Calculated properties

B3LYP-D4/C-PCM run on the second transition state in the aqueous cleavage of the Si-N bond of Si(NH2)2F-NHSiH3 (a cluster model of silicon nitride) by HCl, 3 further explicit waters, etchant at 1 mol/L, its parts already together, associative path; at this point: H transfer finished: r(Si–N_leaving) = 1.715 Å, absolute value of the imaginary frequency = 513 cm⁻¹
B3LYP-D4/C-PCM run on fourth transition state in the aqueous cleavage of the Si-N bond of Si(CH3)(NH2)2-NHSiH3 (a cluster model of SiCN) by water, 3 further explicit waters, in pure water, associative path; at this point: Si-N breaks finished: r(Si–N_leaving) = 2.466 Å, absolute value of the imaginary frequency = 136 cm⁻¹
ωB97X-D3(BJ) run on the gas-phase protolysis SiH2Cl2 + N2H4 → SiH2ClNHNH2 + HCl finished: r_Si–N (new bond in product 1) = 1.70 Å, MBO(Si–N) for the new bond in the first product = 1.28, Hirshfeld charge of Si in the first product = 0.37 e, new H–Cl bond length in the second product = 1.28 Å, Mayer bond order (MBO) of the newly formed H–Cl bond in the second product = 0.99
B3LYP-D4/C-PCM run on first activated complex in the rupture of the Si–N bond of Si(NH2)F2–N(SiH3)2 (a cluster mimicking silicon nitride) by OH⁻ in aqueous medium, 3 further explicit waters, etchant at 1 mol/L, associative path; at this point: Si-O forms and H transfer finished: r(Si–N_leaving) = 1.714 Å, absolute value of the imaginary frequency = 88 cm⁻¹, forming Si–O bond distance = 2.540 Å, attack angle relative to the bond to the leaving group = 86 degrees
B3LYP-D4/C-PCM run on transition state 1 of the aqueous Si(NH2)3-NHSiH3 + NH3 reaction (Si-N cleavage, silicon nitride cluster model), 3 further explicit waters, etchant at 1 mol/L, associative path; at this point: Si-N forms finished: r(Si–N_leaving) = 1.736 Å, absolute value of the imaginary frequency = 122 cm⁻¹, forming Si–N bond distance = 2.530 Å, attack angle relative to the bond to the leaving group = 81 degrees
B3LYP-D4/C-PCM run on second transition structure in the reaction where HF cleaves the Si–N bond of Si(NHSiH3)2(NH2)–NHSiH3 (a molecular model of silicon nitride) in water, 3 further explicit waters, etchant at 1 mol/L, associative path; at this point: 2 H transfers finished: r(Si–N_leaving) = 1.887 Å, absolute value of the imaginary frequency = 1040 cm⁻¹
B3LYP-D4/C-PCM run on first transition state in the aqueous cleavage of the Si-N bond of Si(NH2)2-NH in the ring Si(NH2)2NH(SiH2NH)2 (a cluster model of silicon nitride) by HF with H3O⁺, 3 further explicit waters, etchant at 1 mol/L, its parts already together, associative path; at this point: Si-F forms finished: r(Si–N_leaving) = 1.678 Å, absolute value of the imaginary frequency = 111 cm⁻¹, forming Si–F bond distance = 2.470 Å, attack angle relative to the bond to the leaving group = 78 degrees
B3LYP-D4/C-PCM run on fourth transition state in the aqueous cleavage of the Si-N bond of Si(NH2)2(OH)-NHSiH3 (a cluster model of silicon nitride) by water (helped by H2SO4), 3 further explicit waters, etchant at 1 mol/L, its parts already together, associative path; at this point: H transfer finished: r(Si–N_leaving) = 1.951 Å, absolute value of the imaginary frequency = 766 cm⁻¹
ωB97X-D3(BJ) run on transition structure for gas-phase silyl-group transfer between SiH3N(CH3)2 and SiH2Cl2 to form SiH3SiHCl2 and HN(CH3)2, singlet-state reaction finished: Si-N distance (breaking bond) = 1.84 Å, MBO of the breaking Si–N bond = 0.80, H-Si distance (breaking bond) = 2.17 Å, MBO of the breaking H–Si bond = 0.28, d(Si–Si) of the forming bond = 3.46 Å, Mayer bond index of the incipient Si–Si bond = 0.17
ωB97X-D3(BJ) run on the transition state of the gas-phase reaction Si(CH3)3(NHSi(CH3)3) + SiF(OSiH3)3 → SiF(CH3)3 + Si(CH3)3(NHSi(OSiH3)3), singlet path; second reactant: a molecular model of a fluoride; surface modeled: silica finished: Si-N distance (breaking bond) = 1.96 Å, MBO of the breaking Si–N bond = 0.67, Si-F distance (breaking bond) = 2.26 Å, MBO of the breaking Si–F bond = 0.23, forming Si–F bond length = 1.87 Å, MBO(Si···F) for the bond being formed = 0.58
B3LYP-D4/C-PCM run on fourth intermediate in the aqueous cleavage of the Si-N bond of Si(NH2)F2-NH2 (a cluster model of silicon nitride) by HF, 3 further explicit waters, etchant at 1 mol/L, associative path; at this point: adduct finished: r(Si–N_leaving) = 1.942 Å, Si-O bond length (entering group) = 1.738 Å, angle θ between the newly formed bond and the bond to the leaving group (LG) = 92 degrees
B3LYP-D4/C-PCM run on first transition state in the aqueous cleavage of the Si-N bond of SiF3-NHSiH3 (a cluster model of silicon nitride) by two HF, 3 further explicit waters, etchant at 1 mol/L, its parts already together, associative path; at this point: Si-F forms and H transfer finished: r(Si–N_leaving) = 1.671 Å, absolute value of the imaginary frequency = 68 cm⁻¹, forming Si–F bond distance = 2.616 Å, attack angle relative to the bond to the leaving group = 79 degrees
B3LYP-D4/C-PCM run on Si(NH2)3-N(SiH3)2 cluster model of silicon nitride at the third transition state of NH3-mediated Si–N bond hydrolysis in water, 3 further explicit waters, etchant at 1 mol/L, associative path; at this point: 2 H transfers finished: r(Si–N_leaving) = 1.863 Å, absolute value of the imaginary frequency = 809 cm⁻¹
B3LYP-D4/C-PCM run on fourth intermediate in the aqueous cleavage of the Si-N bond of SiF3-NHSiH3 (a cluster model of silicon nitride) by acetic acid, 3 further explicit waters, etchant at 1 mol/L, associative path; at this point: adduct finished: r(Si–N_leaving) = 1.954 Å
ωB97X-D3(BJ) run on transition state of the gas-phase ligand exchange Nb((CH3)3CN)(N(CH3)2)3 + SiH2Cl2 → Nb((CH3)3CN)(N(CH3)2)2Cl + SiH2ClN(CH3)2, singlet-state reaction finished: forming Si–N bond length = 2.63 Å, MBO(Si···N) for the bond being formed = 0.18
B3LYP-D4/C-PCM run on first intermediate in the aqueous cleavage of the Si-N bond of Si(CH3)2(NH2)-NHSiH3 (a cluster model of SiCN) by HF with H3O⁺, 3 further explicit waters, etchant at 1 mol/L, its parts already together, associative path; at this point: adduct finished: r(Si–N_leaving) = 1.789 Å, Si-F bond length (entering group) = 1.787 Å, angle θ between the newly formed bond and the bond to the leaving group (LG) = 87 degrees
B3LYP-D4/C-PCM run on the first intermediate in the aqueous cleavage of the Si-N bond of Si(NH2)2F-NHSiH3 (a cluster model of silicon nitride) by HF2⁻ with NH4⁺, 3 further explicit waters, etchant at 1 mol/L, its parts already together, associative path; at this point: adduct finished: r(Si–N_leaving) = 1.723 Å
B3LYP-D4/C-PCM run on second transition structure in the reaction where H3PO4 cleaves the Si–N bond of Si(OH)3–NHSiH3 (a molecular model of silicon nitride) in water, 3 further explicit waters, etchant at 1 mol/L, associative path; at this point: Si-N breaks finished: r(Si–N_leaving) = 2.559 Å, absolute value of the imaginary frequency = 125 cm⁻¹
B3LYP-D4/C-PCM run on fourth transition state in the aqueous cleavage of the Si-N bond of Si(NH2)(OH)2-N(SiH3)2 (a cluster model of silicon nitride) by OH⁻, 3 further explicit waters, etchant at 1 mol/L, associative path; at this point: Si-N breaks finished: r(Si–N_leaving) = 2.520 Å, absolute value of the imaginary frequency = 134 cm⁻¹
B3LYP-D4/C-PCM run on the third intermediate in the aqueous cleavage of the Si-N bond of Si(NH2)(OH)2-N(SiH3)2 (a cluster model of silicon nitride) by HF2⁻, 3 further explicit waters, etchant at 1 mol/L, associative path; at this point: adduct finished: r(Si–N_leaving) = 2.059 Å
B3LYP-D4/C-PCM run on the second intermediate in the aqueous cleavage of the Si-N bond of Si(OH)3-NH2 (a cluster model of silicon nitride) by water, 4 further explicit waters, in pure water, associative path; at this point: adduct finished: r(Si–N_leaving) = 1.997 Å
B3LYP-D4/C-PCM run on the second intermediate in the aqueous cleavage of the Si-N bond of SiH(OH)2-NHSiH3 (a cluster model of silicon nitride) by OH⁻, 3 further explicit waters, etchant at 1 mol/L, associative path; at this point: adduct finished: r(Si–N_leaving) = 2.135 Å
B3LYP-D4/C-PCM run on second transition state in the aqueous cleavage of the Si-N bond of Si(OH)3-NHSiH3 (a cluster model of silicon nitride) by HF2⁻ with NH4⁺, 3 further explicit waters, etchant at 1 mol/L, its parts already together, associative path; at this point: H transfer finished: r(Si–N_leaving) = 1.809 Å, absolute value of the imaginary frequency = 937 cm⁻¹
B3LYP-D4/C-PCM run on third transition state in the aqueous cleavage of the Si-N bond of Si(OH)2-NH in the ring Si(OH)2NH(SiH2NH)2 (a cluster model of silicon nitride) by H3PO4, 3 further explicit waters, etchant at 1 mol/L, associative path; at this point: Si-N breaks finished: r(Si–N_leaving) = 2.668 Å, absolute value of the imaginary frequency = 84 cm⁻¹
B3LYP-D4/C-PCM run on first activated complex in the rupture of the Si–N bond of Si(OH)3–NHSi(OH)3 (a cluster mimicking silicon nitride) by OH⁻ in aqueous medium, 3 further explicit waters, etchant at 1 mol/L, associative path; at this point: Si-O forms and H transfer finished: r(Si–N_leaving) = 1.715 Å, absolute value of the imaginary frequency = 146 cm⁻¹, forming Si–O bond distance = 2.236 Å, attack angle relative to the bond to the leaving group = 85 degrees
B3LYP-D4/C-PCM run on second transition structure along the aqueous pathway for H3O⁺-assisted Si–N scission by HF in SiCN modeled as a Si(NH2)3-NHSi(CH3)3 cluster, 3 further explicit waters, etchant at 1 mol/L, its parts already together, associative path; at this point: Si-O forms finished: r(Si–N_leaving) = 1.766 Å, absolute value of the imaginary frequency = 74 cm⁻¹, forming Si–O bond distance = 2.714 Å, attack angle relative to the bond to the leaving group = 94 degrees
B3LYP-D4/C-PCM run on first transition state in the aqueous cleavage of the Si-N bond of Si(OH)3-NHSiF3 (a cluster model of silicon nitride) by HF with H3O⁺, 3 further explicit waters, etchant at 1 mol/L, its parts already together, associative path; at this point: Si-F forms and H transfer finished: r(Si–N_leaving) = 1.730 Å, absolute value of the imaginary frequency = 189 cm⁻¹, forming Si–F bond distance = 2.210 Å, attack angle relative to the bond to the leaving group = 81 degrees
B3LYP-D4/C-PCM run on second intermediate in the aqueous cleavage of the Si-N bond of Si(NH2)3-NHSi(CH3)3 (a cluster model of SiCN) by F⁻, 3 further explicit waters, etchant at 1 mol/L, associative path; at this point: adduct finished: r(Si–N_leaving) = 2.028 Å, Si-F bond length (entering group) = 1.741 Å, angle θ between the newly formed bond and the bond to the leaving group (LG) = 179 degrees
B3LYP-D4/C-PCM run on the first transition state in the aqueous cleavage of the Si-N bond of Si(OH)3-NH2 (a cluster model of silicon nitride) by H3PO4 with H3O⁺, 3 further explicit waters, etchant at 1 mol/L, its parts already together, associative path; at this point: Si-O forms finished: r(Si–N_leaving) = 1.867 Å, absolute value of the imaginary frequency = 147 cm⁻¹, forming Si–O bond distance = 2.351 Å, attack angle relative to the bond to the leaving group = 174 degrees
B3LYP-D4/C-PCM run on first transition state (TS1) for aqueous Si-N scission in the SiBN model cluster Si(NH2)3-NHBH2 by HF in the presence of H3O⁺, 3 further explicit waters, etchant at 1 mol/L, its parts already together, associative path; at this point: Si-O forms finished: r(Si–N_leaving) = 1.703 Å, absolute value of the imaginary frequency = 58 cm⁻¹, forming Si–O bond distance = 2.845 Å, attack angle relative to the bond to the leaving group = 79 degrees
B3LYP-D4/C-PCM run on fourth transition state in the aqueous cleavage of the Si-N bond of Si(NHSiH3)F2-NHSiH3 (a cluster model of silicon nitride) by HF with H3O⁺, 3 further explicit waters, etchant at 1 mol/L, its parts already together, associative path; at this point: Si-O forms finished: r(Si–N_leaving) = 1.882 Å, absolute value of the imaginary frequency = 72 cm⁻¹, forming Si–O bond distance = 3.037 Å, attack angle relative to the bond to the leaving group = 103 degrees
B3LYP-D4/C-PCM run on the second intermediate in the aqueous cleavage of the Si-N bond of Si(NH2)3-N(SiH3)2 (a cluster model of silicon nitride) by H3PO4, 3 further explicit waters, etchant at 1 mol/L, associative path; at this point: adduct finished: r(Si–N_leaving) = 1.748 Å, Si-O bond length (entering group) = 1.664 Å, angle θ between the newly formed bond and the bond to the leaving group (LG) = 111 degrees